Simulation summary

wurtzite ZnS (P63mc) | PBEsol on HSE06 bands with spin–orbit coupling | hole mobility at 300 K (in the basal plane): 41.79 cm²/(V s) | hole mobility at 300 K (along c): 28.56 cm²/(V s) | hole mobility at 300 K (in the strained plane, on average): 35.17 cm²/(V s) | hole mobility at 300 K (normal to the strained plane): 41.79 cm²/(V s) [observed: ZnS (cubic, F-43m): hole mobility = 0.001 m²/(V s) (298 K); ZnS (phase not stated): hole mobility = 10 cm²/(V s) (single crystal, 300 K), hole mobility = 10 cm²/(V s) (300 K, high-purity)]
4H-silicon carbide | PBEsol on HSE06 bands with spin–orbit coupling | hole mobility at 300 K (in the basal plane): 128.3 cm²/(V s) | hole mobility at 300 K (along c): 124.0 cm²/(V s) | hole mobility at 300 K (in the strained plane, on average): 128.3 cm²/(V s) | hole mobility at 300 K (normal to the strained plane): 124.0 cm²/(V s) [observed: hole mobility = 120 cm²/(V s) (4H, in the basal plane, 298 K), hole mobility = 120 cm²/(V s) (4H, along c, 298 K), hole mobility = 120 cm²/(V s) (4H, 300 K, maximum)]